orthorhombic ZrPdGe [Pnma, orthorhombic], germanium-site tin, 1 in 8
functional: OFR2
computed gap between filled and empty levels: 0.000 eV

orthorhombic Cd$_{3}$Hg$_{2}$Se$_{2}$S$_{3}$ [Imm2, orthorhombic]
functional: r²SCAN
volume: 27 Å³ per atom